DFT results

Mn2CoZn [P4mm, no. 99] | GGA-PBEsol (remark: doubtful) | net magnetization 0.36 μB/atom